crystal  symmetry  theory  lightness (L*)  CIELAB a* (+ red, − green)  color parameter b*  CIELAB chroma C*
V5Mo4Ni  P4/mmm  DFT-r2SCAN  81  2  2  2
LaTa2O6  C2/m  DFT-r2SCAN  44  5  0.00  5
Cr5B3  I4/mcm  DFT-r2SCAN  77  1  -1  1
Eu3TaAs3O  Pnma  r2SCAN+rVV10  62  0.00  -2  2
Sc5TeSe4  Immm  DFT-r2SCAN  65  19  47  51
Zr5Rh  P4/mmm  DFT-r2SCAN  81  -1  6  6
Ru2ZnSn  Fm-3m  DFT-r2SCAN  72  -8  -1  8
Zr3RhPt2ZnIn2  Amm2  DFT-r2SCAN  78  -1  0.00  1